{"formula": "V2Se3", "sg": "R-3c", "xc": "HSE06", "calculated bandgap energy [eV]": 0.00}